Calculations on Zn$_3$Ga (R-3m) with GAM (remark: doubtful: it relaxed to a cell whose proportions differ from the given one's by over 8%) yield a mean atomic volume of 16.2 A^3/atom.

With PET-OMat-S (machine-learned potential), we obtain for CdSnZn$_2$Te$_4$ (I-4) (-0.75% uniaxial strain along [001]) (remark: without LO-TO splitting) a highest optical phonon frequency at Γ of 160 cm^-1.

Calculations on Ba3Hf3Sb5P (Cm) with r²SCAN yield an electronic DOS in a window of about ±0.4 eV centered on the Fermi energy of 0.216 states/eV per atom, a highest phonon frequency at q = 0 for the cell used in the calculation of 240.5 cm^-1 and a BaHfP$_2$–BaHfSb$_2$ mixing energy (R-3m endmembers as reference) of 17.18 meV/atom.

With B3PW91, we obtain for Rb$_2$ZrClI$_4$Br (I4mm) a mean atomic volume of 43.4 A^3/atom.

Calculations on TiMoPt$_6$ (P4/mmm) with PET-OMat-S (machine-learned potential) (remark: without LO-TO splitting) yield a highest optical phonon frequency at Γ of 228 cm^-1.

Calculations on BeCdSSe (Pmc2$_1$) with r²SCAN yield a wavenumber of the lowest-lying optical phonon at the Brillouin zone centre (negative if imaginary) of 52.40 cm^-1, an orientationally averaged electronic relative permittivity ε$_r$,∞ of 5.691 and a zero-frequency electronic refractive index (directional average) of 2.386.

Calculations on ZnAg$_3$Zr$_4$Bi$_4$ (I4mm) with PBEsol yield a compression modulus of 74 GPa.

With HSEsol+SOC, we obtain for Ag$_2$SiS$_3$ (P2$_1$/c) a calculated energy band gap of 2.42 eV.

With PET-OMat-S (machine-learned potential), we obtain for In$_2$Ga$_5$P$_3$As$_4$ (R3m) a wavenumber of the lowest-lying optical phonon at the Brillouin zone centre (negative if imaginary) of 32.72 cm^-1.

Calculations on Cs2GeS3 (C2/m) with PBEsol yield a compression modulus of 15 GPa.

With PBEsol, we obtain for Rh$_2$ZnAl (Fm-3m) (-1% uniaxial strain along [001]) a calculated energy band gap of 0.00 eV.

With PBEsol, we obtain for ZrRuRh2B (P4/mmm) a mean atomic volume of 13.6 A^3/atom.

Calculations on CsCuTe (P-6m2) with PBEsol yield a hole effective mass m$_h$* harmonically averaged over directions of 0.252 m₀, a Hill shear modulus of 18.46 GPa, a modulus of elasticity (Hill average) of 46.49 GPa, a C$_{11}$ of 74.71 GPa and a C$_{12}$ of 30.98 GPa.

Calculations on Zn3STeSe (Cc) with r²SCAN yield a hole effective mass m$_h$* harmonically averaged over directions of 0.336 m₀, a highest phonon frequency at q = 0 for the cell used in the calculation of 295.2 cm^-1 and a Zn$_3$SSe$_2$–Zn$_3$STe$_2$ mixing energy (Cc endmembers as reference) of 9.047 meV/atom.

With PBEsol, we obtain for Ge$_3$Si (P-4m2) (remark: doubtful: the gap is so narrow that the bands may be inverted) a hole effective mass m$_h$* harmonically averaged over directions of 0.086 m₀.

Calculations on Mg2BeHgZn2Te6 (C2, No. 5) with r²SCAN yield a mean atomic volume of 30.2 A^3/atom.

With r²SCAN, we obtain for CsRb$_3$Br$_3$I (Amm2) a static dielectric constant of 5.3.

Calculations on HfTiSe$_2$Te$_2$ (Pm) with rVV10 yield an electronic DOS in a window of about ±0.2 eV centered on the Fermi energy of 0.328 states/eV per atom, a Hill shear modulus of 19.47 GPa, a modulus of elasticity (Hill average) of 48.67 GPa and a Poisson's ratio (Voigt–Reuss–Hill average) of 0.250.

Calculations on Ga$_2$C (P-3m1) with LDA yield an electronic DOS in a window of about ±0.2 eV centered on the Fermi energy of 0.189 states/eV per atom and an average Fermi velocity of 9.016 10⁵ m/s.

With PET-OMat-S (machine-learned potential), we obtain for SnPbGe$_2$Si$_8$ (P1) (+2.4% biaxial strain in the (010) plane, other dimensions held) a wavenumber of the lowest-lying optical phonon at the Brillouin zone centre (negative if imaginary) of 58.92 cm^-1.

Calculations on Ga$_4$CN$_2$O (I-42m) (on the lattice of Al4CN2O) with HSE06 yield a calculated energy band gap of 3.27 eV.

With HISS, we obtain for GeS2 (P3121) (-1.5% biaxial strain in the (0001) plane) a calculated direct gap E$_g$,dir of 3.537 eV, an energy difference ΔE with respect to the unstrained lattice of 2.331 meV/atom and a direction-averaged in-plane stress σ$_{ip}$ (positive for tension) of -1.118 GPa.

Calculations on Li$_4$OBr$_2$ (I4/mmm) (+1.5% uniaxial strain along [110]) with DD-RSH-CAM yield a calculated energy band gap of 7.72 eV.

With SevenNet-l3i5 (machine-learned potential), we obtain for Pt$_2$Ge (P6$_3$/mmc) (on the lattice of Ni2Ge) a wavenumber of the lowest-lying optical phonon at the Brillouin zone centre (negative if imaginary) of 83.23 cm^-1.